{"compound": "beta-gallium(III) oxide", "space_group": "C2/m", "system": "Be substitutional on Ga complexed with a Ge substitutional on Ga, in its lowest form at each charge", "method": "HSE", "remark": "not checked against measurements", "trap level Et − Ev (0/1+) [eV]": 0.86, "pressure dependence of the (+1/0) level above EV, d(ET − EV)/dP [meV/GPa]": -7, "pressure coefficient of the (+1/0) transition level relative to the conduction band, as depth below the CBM [meV/GPa]": 53}
{"compound": "HfO2", "space_group": "Pca21", "system": "W on Hf's site, net spin 1 μB at charge -5 and 0 μB at charge -6", "method": "HISS", "remark": "one charge is never the lowest (negative U); the same atoms are lower as another defect; an unsure charge correction; the host itself traps this carrier about as well; this method missed its lab check", "trap level Et − Ev (6-/5-) [eV]": 6.64, "trap depth Ec − Et (6-/5-) [eV]": 0.33}
{"compound": "cassiterite (stannic oxide)", "system": "Si substitutional on O", "method": "HSE", "remark": "an unsure finite-size correction; the host's gap may be too narrow", "trap level Et − Ev (4+/6+) [eV]": 1.35, "trap depth Ec − Et (4+/6+) [eV]": 1.51}
{"compound": "ordered Mg₀.₇₅Cd₀.₂₅Te", "space_group": "P-43m", "system": "Bi substitutional on Te, an ordered alloy", "method": "HSE", "remark": "spin-orbit coupling matters here, and is left out; the host's gap may be too narrow; not checked against measurements", "trap level Et − Ev (1-/0) [eV]": 1.13, "trap depth Ec − Et (1-/0) [eV]": 1.62}
{"compound": "Pb₂ZrTiO₆ (PZT 50/50)", "space_group": "R3m", "system": "Cr substitutional on Pb, on the 3a site with 9 O neighbours at a mean 2.77 Å", "method": "r2SCAN with HSE06 band edges", "remark": "a lower state may be missing; less sure for a partly filled d or f shell; the host's gap is unsure; this method missed its lab check", "trap level Et − Ev (1-/0) [eV]": 3.28, "trap depth Ec − Et (1-/0) [eV]": 0.60}
{"compound": "Al8SbAs7", "space_group": "F-43m", "system": "F on Sb's site, an ordered alloy", "method": "r2SCAN with HSE06 band edges", "trap level Et − Ev (0/2+) [eV]": 0.65, "trap depth Ec − Et (0/2+) [eV]": 1.00}
{"compound": "single interstitial Sb atom in a-La₂O₃", "system": "mean over cells' lowest sites", "method": "r²SCAN", "remark": "not checked against measurements; a learned potential made the glass; charge or spin leaves the guest in some cells; an electronic state is unsure; a charge between them is left out, as it didn't stay on the guest", "trap level Et − Ev (3+/5+) [eV]": 0.77}
{"compound": "cubic diamond (carbon)", "system": "As on a lattice site complexed with H at an interstitial site, net spin 1 μB at charge +1 and 0 μB at charge 0, in a metastable form at charge +1", "method": "HSE", "remark": "the pair isn't bound at some charges", "trap level Et − Ev (0/1+) [eV]": 2.03, "trap depth Ec − Et (0/1+) [eV]": 3.27}
{"compound": "zinc-blende ZnS", "system": "N substitutional on S, net spin 0 μB at charge +1 and 1 μB at charge 0", "method": "DD-r2SCAN", "remark": "it has rearranged away from the named sites", "trap level Et − Ev (0/1+) [eV]": 0.10, "trap depth Ec − Et (0/1+) [eV]": 3.84}
{"compound": "cubic boron nitride", "system": "vanadium substitutional on B, net spin 2 μB at charge 0 and 3 μB at charge -1", "method": "HISS", "remark": "this method missed its lab check", "trap level Et − Ev (1-/0) [eV]": 5.91, "trap depth Ec − Et (1-/0) [eV]": 0.74}
{"compound": "BiSbTe₃", "space_group": "P2/m", "system": "Si substitutional on Sb, an ordered alloy", "method": "DD-RSH-CAM", "remark": "an unsure finite-size correction; spin-orbit coupling matters here, and is left out; a charge may not be stable; this method missed its lab check", "trap level Et − Ev (1-/1+) [eV]": 0.01, "trap depth Ec − Et (1-/1+) [eV]": 0.46}
{"compound": "wurtzite gallium(III) nitride", "system": "Ca substitutional on Ga complexed with a vacancy on the Ga sublattice, net spin 1 μB at charge +1 and 0 μB at charge 0", "method": "DD-r2SCAN", "remark": "the same atoms are lower as another defect", "trap level Et − Ev (0/1+) [eV]": 1.22, "trap depth Ec − Et (0/1+) [eV]": 2.47}
{"compound": "adjacent Nb_W–F_S complex in free-standing monolayer 2H-WS₂", "method": "r2SCAN+rVV10", "remark": "such values missed their lab check", "trap level Et − Ev (1-/0) [eV]": 2.01, "trap depth Ec − Et (1-/0) [eV]": -0.03, "(0/-1) transition level referenced to vacuum [eV]": -3.95}
{"compound": "ordered Ga₀.₁₂₅Al₀.₈₇₅N", "space_group": "Cm", "system": "Pt substitutional on Ga, an ordered alloy", "method": "HSE", "remark": "spin-orbit coupling matters here, and is left out; less sure for a partly filled d or f shell; the host's gap may be too narrow", "trap level Et − Ev (1+/2+) [eV]": 0.55, "trap depth Ec − Et (1+/2+) [eV]": 4.68, "trap level Et − Ev (0/1+) [eV]": 1.52, "trap depth Ec − Et (0/1+) [eV]": 3.71, "trap level Et − Ev (1-/0) [eV]": 2.80, "trap depth Ec − Et (1-/0) [eV]": 2.43}
{"compound": "Ag interstitial in hydrogenated amorphous silicon nitride (a-SiN:H, 20 at.% H)", "system": "mean over cells' lowest sites", "method": "r²SCAN", "remark": "not checked against measurements; the glass is a bond-switching model; the guest binds to a flaw of the glass in some cells; charge or spin leaves the guest in some cells; inside a band", "trap level Et − Ev (1+/2+) [eV]": -0.39}
{"compound": "diamond-cubic Ge", "space_group": "Fd-3m", "system": "Si on Ge's site next to a vacancy of Ge, net spin 1 μB at charge -1 and 2 μB at charge -2", "method": "HSE", "remark": "the spin is unsure; the pair isn't bound at some charges", "trap level Et − Ev (2-/1-) [eV]": 0.38, "trap depth Ec − Et (2-/1-) [eV]": 0.41}
{"compound": "ordered Mg₀.₂₅Zn₀.₇₅Se", "space_group": "P-43m", "system": "H at an interstitial site, an ordered alloy", "method": "HSE", "remark": "a lower state may be missing; the host's gap may be too narrow", "trap level Et − Ev (1-/1+) [eV]": 1.80, "trap depth Ec − Et (1-/1+) [eV]": 0.84}
{"compound": "InGaZnO₄ (IGZO)", "space_group": "P2/m", "system": "N substitutional on O complexed with a Sn substitutional on Ga, with its cations ordered, on the O site with 2 Ga + 2 Zn neighbours at a mean 2.03 Å, net spin 1 μB at charge +1 and 0 μB at charge 0, in a metastable form at charge 0", "method": "HISS", "remark": "this method missed its lab check", "trap level Et − Ev (0/1+) [eV]": 1.99, "trap depth Ec − Et (0/1+) [eV]": 2.05}
{"compound": "HfSiO4", "space_group": "I41/amd", "system": "Ti on Hf's site, net spin 1 μB at charge -1 and 2 μB at charge -2", "method": "HISS", "remark": "this method missed its lab check", "trap level Et − Ev (2-/1-) [eV]": 6.88, "trap depth Ec − Et (2-/1-) [eV]": 1.32}
{"compound": "4H-SiC", "space_group": "P63mc", "system": "Mg on Si's site next to a vacancy of Si, on the quasi-cubic site of Si and the quasi-cubic site of Si, net spin 1 μB at charge +1 and 0 μB at charge 0", "method": "HSE", "remark": "the spin is unsure; may be a broken-symmetry spin state; the same atoms are lower as another defect", "trap level Et − Ev (0/1+) [eV]": 0.33, "trap depth Ec − Et (0/1+) [eV]": 2.81}
{"compound": "low quartz (silicon dioxide)", "system": "C substitutional on O complexed with K at an interstitial site, net spin 1 μB at charge +2 and 2 μB at charge +1, in a metastable form at charge +1", "method": "DD-r2SCAN", "remark": "it has rearranged away from the named sites", "trap level Et − Ev (1+/2+) [eV]": 3.01, "trap depth Ec − Et (1+/2+) [eV]": 7.57}
{"compound": "corundum (aluminum oxide)", "system": "N substitutional on O complexed with an Y substitutional on Al, in its lowest form at each charge", "method": "HSE", "remark": "its two charges lie on unlike sites or axes; not checked against measurements", "trap level Et − Ev (0/1+) [eV]": 1.80, "pressure dependence of the (+1/0) level above EV, d(ET − EV)/dP [meV/GPa]": -1, "pressure coefficient of the (+1/0) transition level relative to the conduction band, as depth below the CBM [meV/GPa]": 52}
{"compound": "zinc-blende GaP", "space_group": "F-43m", "system": "Mg on Ga's site next to a vacancy of Ga, in its lowest form at each charge", "method": "r²SCAN", "remark": "the pair may not be bound; not checked against measurements", "trap level Et − Ev (4-/3-) [eV]": 1.47, "pressure dependence of the (-3/-4) level above EV, d(ET − EV)/dP [meV/GPa]": 17, "pressure coefficient of the (-3/-4) transition level relative to the conduction band, as depth below the CBM [meV/GPa]": -36}
{"compound": "zinc-blende InP", "space_group": "F-43m", "system": "Re on In's site, net spin 1 μB at charge +1 and 0 μB at charge 0", "method": "r²SCAN", "remark": "this method missed its lab check", "trap level Et − Ev (0/1+) [eV]": 0.38, "trap depth Ec − Et (0/1+) [eV]": 0.65}